With LAK on r2SCAN geometries, we obtain for a Zn atom (bonded to 4 O; 3.66 Å from the defect) at an O vacancy holding one H (charge +1; as H on metal; the missing O was bonded to 3 In and 1 Zn; nearest metals In at 2.0 Å, Zn at 2.3 Å, In at 2.4 Å, In at 2.5 Å and Zn at 2.8 Å) in amorphous multicomponent oxide with In, Ga and Zn cations in a mole ratio of 2:1:3 (remark: such values missed their lab check; a learned potential made the glass) a zinc-67 quadrupolar coupling C_Q of -18.1 MHz. Calculations on an H atom (neighbours Ga at 1.53 Å (which has 3 O), In at 2.31 Å (6 O); nearest O at 2.46 and 2.47 Å) at an O vacancy with one H 4.1 Å away (charge -1; as H on metal; the missing O was bonded to 1 In and 2 Ga; the metals nearest to the vacant site are In at 1.6 Å, In at 1.6 Å, In at 2.9 Å, In at 3.2 Å and Ga at 3.5 Å) in amorphous indium gallium oxide with an atomic In:Ga ratio of 2:1 with r2SCAN (remark: such values missed their lab check, which had only other elements; a learned potential made the glass; metals trap two of the electrons, and in HSE06 such forms are almost never as stable as charge +1) yield a nuclear quadrupole coupling constant C_Q of ²H of 0.087 MHz and an asymmetry parameter of the nuclear quadrupole interaction of 0.20. With G0W0@ωB97X-D3(BJ)//ωB97X-D3(BJ), we obtain for gaseous ReI5 (name: rhenium pentaiodide) (remark: not checked against measurements) a vertical ionization energy from occupied level 1 (counted from the HOMO, degenerate levels as one) of 8.6 eV, a vertical ionization energy from occupied level 2 (counted from the HOMO, degenerate levels as one) of 8.6 eV, a vertical ionization energy from occupied level 3 (counted from the HOMO, degenerate levels as one) of 9.0 eV, a vertical ionization energy from occupied level 4 (counted from the HOMO, degenerate levels as one) of 9.0 eV, a vertical ionization energy from occupied level 5 (counted from the HOMO, degenerate levels as one) of 9.2 eV and a vertical ionization energy from occupied level 6 (counted from the HOMO, degenerate levels as one) of 9.4 eV. Calculations on the tetragonal polymorph of ZrO2 (P42/nmc) (in-plane lattice fixed to the polar phase's (101) plane at -1% biaxial strain, most stable orientation of this phase) with HSE06 on r2SCAN+rVV10 geometries (remark: the same calculation in r2SCAN+rVV10 missed its lab check) yield a relative energy with respect to the ferroelectric Pca2_1 film of 31.9 meV per formula unit. Calculations on a Ga atom (bonded to 5 O; 3.20 Å from the defect) at interstitial H (charge -1; as a hydroxyl; nearest metals Ga at 2.4 Å, Ga at 2.6 Å, Zn at 2.7 Å, Ga at 3.0 Å and Ga at 3.2 Å) in amorphous gallium zinc oxide with an atomic Ga:Zn ratio of 5:1 with LAK on r2SCAN geometries (remark: such values missed their lab check; a learned potential made the glass; metals trap two of the electrons; includes a lasting rearrangement of the glass) yield a nuclear quadrupole coupling constant C_Q of ⁷¹Ga of 6.2 MHz. Calculations on the second transition state of the Si-N bond-breaking wet-etch reaction of Si(OH)3-NHSi(OH)3 (SiN_x cluster model) with aqueous H2F3⁻ (3 further explicit waters, etchant at 1 mol/L, associative path; at this point: Si-N breaks and H transfer) with ωB97M-V/SMD//B3LYP-D4 yield a Si-N Wiberg bond order (bond to the leaving group) of 0.10, an IAO charge on the central Si atom of 1.98 e and an IAO-derived partial atomic charge on the N being displaced of -1.04 e. Calculations on an O atom (bonded to 4 In; 2.55 Å from the defect) at interstitial H (charge -1; as a hydroxyl; nearest metals In at 2.4 Å, Ga at 2.5 Å, In at 2.5 Å, In at 2.6 Å and Zn at 2.7 Å) in amorphous multicomponent oxide with In, Ga and Zn cations in a mole ratio of 4:1:1 with HSE06 on r2SCAN geometries (remark: such values missed their lab check; a learned potential made the glass; it may ionize in a larger cell; metals trap two of the electrons, and in HSE06 such forms are almost never as stable as charge +1; includes a lasting rearrangement of the glass) yield a ¹⁷O NMR quadrupolar coupling parameter C_Q of 3.07 MHz. With G0W0@ωB97X-D3(BJ)//ωB97X-D3(BJ), we obtain for gaseous PtOF (name: fluorooxoplatinum) (remark: not checked against measurements; a ground state's spin is unsure) a vertical ionization energy from occupied level 1 (counted from the HOMO, degenerate levels as one) of 11.1 eV, a vertical ionization energy from occupied level 2 (counted from the HOMO, degenerate levels as one) of 11.6 eV, a vertical ionization energy from occupied level 3 (counted from the HOMO, degenerate levels as one) of 11.7 eV, a vertical ionization energy from occupied level 4 (counted from the HOMO, degenerate levels as one) of 12.7 eV, a vertical ionization energy from occupied level 5 (counted from the HOMO, degenerate levels as one) of 13.1 eV and a vertical ionization energy from occupied level 6 (counted from the HOMO, degenerate levels as one) of 13.4 eV.